Calculated properties

DFT-HSE06 predicts that an N atom (bonded to 3 Si at 1.68 to 1.72 Å; 3.4 Å from the defect's centre; 3.8 Å into the amorphous Si3N4 from the other interface) at interstitial H (charge +1; 4.2 Å into the amorphous Si3N4 from the interface) in a stack of Si₃N₄/Si(001) (remark: one small model of the interface) has an intrinsic-atomic-orbital (IAO) charge of N (ground state) of -1.15 e.
DFT-HSE06 gives an N atom (bonded to 4 Ga at 1.90 to 2.01 Å; 2.3 Å from the defect's centre; 6.0 Å into the GaN from the interface at the N face (000-1) of GaN) at interstitial H (charge -1; 4.6 Å into the GaN from the interface at the N face (000-1) of GaN) in a stack of Si₃N₄ on polar-face GaN (remark: one small model of the interface) an intrinsic-atomic-orbital (IAO) charge of N (ground state) of -0.85 e.